At the r²SCAN+rVV10 level, rhombohedral CsGeBr3 (R3m) shows a total magnetic moment per atom of 0.00 μB/atom.

According to r²SCAN+U, Li2FeF4 (No. 123) has a total magnetic moment per atom of 0.00 μB/atom.

According to DFT (r2SCAN), La2MnIrN4 (No. 62) has a total magnetic moment per atom of 0.00 μB/atom.

According to DFT (r2SCAN), SrPtSe2 (No. 63) has a total magnetic moment per atom of 0.00 μB/atom.